Calculated properties

crystal & system & method & Bader charge of the K atom in charge state +1 [e] & Bader charge of the K atom in charge state -1 [e] & Bader charge of the K atom in charge state -3 [e] \\
\hline
1T-hafnium disulfide & substitutional K on the Hf site (K_Hf) & r²SCAN+rVV10 & 0.80 & 0.80 & 0.71 \\